compound; symmetry; system; theory; remark; result
CuAuO(SeO3); P21/c; -; r2SCAN+rVV10; -; calculated bandgap energy 0.8 eV
CaCoCrWSe6; P1; -; r²SCAN; -; "volumetric mass density 6.06 g cm⁻³; signed distance to the hull of all other phases (positive above) 110 meV atom⁻¹; cohesive energy 4.18 eV atom⁻¹; D(E_F) 0.17 per eV per atom"
MgCu2GeSe4(1 1 0) slab; Pc; -; r2SCAN+rVV10; -; γ_surf 0.4 J/m2
MoIn2O3; P-1; -; r²SCAN; the magnetic order is undecided; total magnetic moment per atom 0.0 μ_B/atom
ScMg3N3; R-3m; -; r²SCAN; -; "volumetric mass density 3.14 g cm⁻³; signed distance to the hull of all other phases (positive above) 92 meV atom⁻¹; cohesive energy 4.55 eV atom⁻¹"
Fe2Ni2Ir; Pmmm; -; r²SCAN; -; total magnetic moment per atom 1.0 μ_B/atom
Cu2O5Se; Fddd; -; r²SCAN; -; "maximum local magnetic moment 0.62 μB; spontaneous magnetization 0.00 T; energy advantage of parallel spin alignment over the best alternative arrangement -12 meV per magnetic atom"
Zr2CuN3; Immm; -; r²SCAN; -; "volumetric mass density 6.59 g cm⁻³; signed distance to the hull of all other phases (positive above) 100 meV atom⁻¹; cohesive energy 6.25 eV atom⁻¹"
wurtzite aluminium nitride; P6_3mc; -; G0W0 from r2SCAN; -; "calculated direct QP gap (G₀W₀+SOC) 6.40 eV; calculated energy of the minimum direct gap above E_g in G₀W₀ with SO coupling 0.00 eV"
ZrReO4; I41md; -; HSE; -; mean AM spin splitting at the HSE06 level 0.125 eV
Hf7Si; C2/m; -; r²SCAN; -; enthalpy of formation -0.2 eV atom⁻¹
Al2MnO5; Cmcm; -; a learned potential, quasi-harmonic to first order, on a structure that the potential relaxed and DFT didn't; -; MLIP-predicted c-axis CTE at 300 K 7.8 10⁻⁶/K
Cu3Zn2O5; C2; -; r²SCAN; -; volume per atom 11 Å³/atom
Ba2GeSiP4; P42/nnm; -; r²SCAN; -; "volumetric mass density 3.06 g cm⁻³; signed distance to the hull of all other phases (positive above) 288 meV atom⁻¹; cohesive energy 3.82 eV atom⁻¹"
AlZnIr4Fe2(1 1 3) slab; P4/mmm; -; r²SCAN; -; γ_surf 2.6 J/m2
Ti3CTe; Imma; -; r2SCAN+rVV10; -; volume per atom 15 Å³/atom
Mn3Pd; Pm-3n; (210) surface; r²SCAN; -; γ_surf 1.6 J/m2
Ru3CrSi2(10-12) slab; P-3m1; -; r²SCAN; -; work function Φ 4.7 eV
CoGd; I4_1/amd; -; r²SCAN; -; "volumetric mass density 8.35 g cm⁻³; signed distance to the hull of all other phases (positive above) 17 meV atom⁻¹; cohesive energy 4.44 eV atom⁻¹; D(E_F) 0.70 per eV per atom"
SrGe2; P-3m1; (11-22) surface; r²SCAN; -; γ_surf 0.6 J/m2
Mn2CoGe; Cm; -; r²SCAN; -; "volumetric mass density 7.63 g cm⁻³; signed distance to the hull of all other phases (positive above) 153 meV atom⁻¹; cohesive energy 3.84 eV atom⁻¹; D(E_F) 0.51 per eV per atom"
Mn4CrVGe2C2; Amm2; double counting: fixed, bands: r2scan, kelvin: 600; r2SCAN+DMFT at 600 K with a fixed double counting; -; magnetic-ion share of the DMFT DOS at the gap edge where that share is smaller (0 if gapless or if a wide band sets the gap) 0.00 %
Pb3Se2Cl2; C2/m; -; r2SCAN+rVV10; -; K_0 20 GPa
InGa2Ge3; Cm; -; r²SCAN; -; volume per atom 22 Å³/atom
Bi2Y3Na5O10; C2/m; -; r2SCAN+rVV10; -; volume per atom 14 Å³/atom
SnCoFe2; Cmcm; -; r²SCAN; -; enthalpy of formation 0.1 eV atom⁻¹
Ga3Co2Fe3; R3m; -; r²SCAN; -; "maximum local magnetic moment 2.93 μB; spontaneous magnetization 1.19 T; abs((N_↑ − N_↓)/(N_↑ + N_↓)) at E_F 41 %; energy advantage of parallel spin alignment over the best alternative arrangement 12 meV per magnetic atom"
NiW2C2; P6_3/mmc; -; r²SCAN; -; enthalpy of formation 0.1 eV atom⁻¹
Fe4YBaSi4; P4/mmm; -; r²SCAN; -; total magnetic moment per atom 0.0 μ_B/atom
Sc3RhB2; Pbcm; -; GGA-PBEsol; -; volume per atom 15 Å³/atom
alpha-dilithium oxide; -; -; AFQMC on cohesion (against r2SCAN); -; AFQMC correction to the cohesive energy 0.05 eV atom⁻¹
In3GdO6; P2/c; -; r²SCAN; -; enthalpy of formation -2.3 eV atom⁻¹